DFT results

DFT-PBE run on B2 cobalt aluminide, +1.5% uniaxial strain along [111] finished: lowest zone-center optical phonon frequency (negative if imaginary) = 300.5 1/cm
SevenNet-l3i5+D3(BJ) (machine-learned potential) run on Pb₂ZrTiO₆ (PZT 50/50) (Pmm2, #25) finished: lowest zone-center optical phonon frequency (negative if imaginary) = -48.13 1/cm
SevenNet-l3i5 (machine-learned potential) run on Sc₂InGaO₆ (P3̄m1, #164) finished: lowest zone-center optical phonon frequency (negative if imaginary) = 59.58 1/cm
DFT-PBE run on ordered Sn₀.₅Si₀.₅O₂ (Cmmm, #65), -4.5% biaxial strain in the (100) plane finished: lowest zone-center optical phonon frequency (negative if imaginary) = 149.9 1/cm
PET-OMAD-S (machine-learned potential) run on Nb₃Mo₃PtAl (R3, #146) finished: lowest zone-center optical phonon frequency (negative if imaginary) = 105.2 1/cm
Stillinger-Weber (force field) run on HgCd₇S₆Te₂ (P3m1, #156) finished: lowest zone-center optical phonon frequency (negative if imaginary) = 26.27 1/cm
DFT-PBE run on Bi₂Se₂Te, isolated sheet finished: lowest zone-center optical phonon frequency (negative if imaginary) = 38.61 1/cm
PET-OMat-S (machine-learned potential) run on Ag₂CoSb (Fm3̄m, #225) (remark: not the ground state) finished: lowest zone-center optical phonon frequency (negative if imaginary) = 45.72 1/cm
SevenNet-0 (machine-learned potential) run on InAl₅ (C2/m, #12) (remark: doubtful: it relaxed to a cell whose proportions differ from the given one's by over 8%) finished: lowest zone-center optical phonon frequency (negative if imaginary) = 44.04 1/cm
DFT-PBEsol run on TiO2 (P21/c), on the lattice of HfO2 (remark: doubtful: a control may not isolate what it is meant to, or may not be quite as described) finished: lowest zone-center optical phonon frequency (negative if imaginary) = 17.67 1/cm
DFT-PBEsol run on wurtzite aluminum nitride, +1% biaxial strain in the (0001) plane, other dimensions held finished: lowest zone-center optical phonon frequency (negative if imaginary) = 238.2 1/cm, mean high-frequency relative permittivity = 4.602; vs measured: unstrained AlN (P63mc): electronic permittivity 4.6
MACE-MPA-0 (machine-learned potential) run on Fe₂PtNi (I4/mmm, #139) finished: lowest zone-center optical phonon frequency (negative if imaginary) = 142.5 1/cm
PBE+D3(BJ) run on AgO₄I (I4̄2m, #121), -2% biaxial strain in the (001) plane finished: lowest zone-center optical phonon frequency (negative if imaginary) = 61.48 1/cm
PW91 run on α-Ti (P63/mmc) finished: lowest zone-center optical phonon frequency (negative if imaginary) = 130.5 1/cm
DFT-PBE run on BaSi₂ (barium disilicide) (P6/mmm, #191) finished: lowest zone-center optical phonon frequency (negative if imaginary) = -36.26 1/cm
SevenNet-0 (machine-learned potential) run on BaMgFeH₆ (F4̄3m, #216) finished: lowest zone-center optical phonon frequency (negative if imaginary) = -587.3 1/cm
MACE-MPA-0 (machine-learned potential) run on RuCuAl₂ (Cmme, #67) finished: lowest zone-center optical phonon frequency (negative if imaginary) = 101.7 1/cm
MACE-MPA-0 (machine-learned potential) run on ZnSiO₃ (zinc metasilicate) (Imm2, #44), started as Imm2 finished: lowest zone-center optical phonon frequency (negative if imaginary) = 100.9 1/cm
DFT-PBEsol run on zirconium nickel tin half-Heusler, -2% biaxial strain in the (001) plane finished: lowest zone-center optical phonon frequency (negative if imaginary) = 191.9 1/cm
DFT (LDA) run on Mg₂CdWSe₆ (Imm2, #44) finished: lowest zone-center optical phonon frequency (negative if imaginary) = 15.71 1/cm
PET-OMAD-S (machine-learned potential) run on LiPd2As (Fm-3m) finished: lowest zone-center optical phonon frequency (negative if imaginary) = 99.26 1/cm
SevenNet-l3i5 (machine-learned potential) run on Ca2RuNbO6 (I4/m) finished: lowest zone-center optical phonon frequency (negative if imaginary) = -134.0 1/cm
SevenNet-l3i5 (machine-learned potential) run on In₅ScN₆ (R3, #146) finished: lowest zone-center optical phonon frequency (negative if imaginary) = 84.46 1/cm
PET-OMat-S (machine-learned potential) run on NbWSi (P6̄2m, #189) finished: lowest zone-center optical phonon frequency (negative if imaginary) = 70.68 1/cm
MACE-MPA-0 (machine-learned potential) run on 2H-silicon carbide (P6₃mc, #186), +1% biaxial strain in the (11-20) plane finished: lowest zone-center optical phonon frequency (negative if imaginary) = 259.1 1/cm
rev-vdW-DF2 run on MoSeTe (P6̄m2, #187), -2% biaxial strain in the (0001) plane finished: lowest zone-center optical phonon frequency (negative if imaginary) = 26.89 1/cm
PET-OMAD-S (machine-learned potential) run on GeSi₃C₃Sn (Cm, #8) finished: lowest zone-center optical phonon frequency (negative if imaginary) = 114.4 1/cm
AM05 run on CsPbBr2Cl (P4/mmm), -2% biaxial strain in the (110) plane finished: lowest zone-center optical phonon frequency (negative if imaginary) = -56.47 1/cm
DFT-r2SCAN run on SbAs (R3m), +4.5% shear strain between [11-20] and [0001] finished: lowest zone-center optical phonon frequency (negative if imaginary) = 135.9 1/cm
PET-MAD-S 1.6+D3(BJ) (machine-learned potential) run on Al₂ScInN₄ (I4̄m2, #119) finished: lowest zone-center optical phonon frequency (negative if imaginary) = -99.04 1/cm
SevenNet-0 (machine-learned potential) run on Sr₂InPO₆ (Fm3̄m, #225) finished: lowest zone-center optical phonon frequency (negative if imaginary) = -67.71 1/cm
MACE-MPA-0 (machine-learned potential) run on ordered Si₀.₅Ge₀.₅ (Pm, #6) finished: lowest zone-center optical phonon frequency (negative if imaginary) = 78.03 1/cm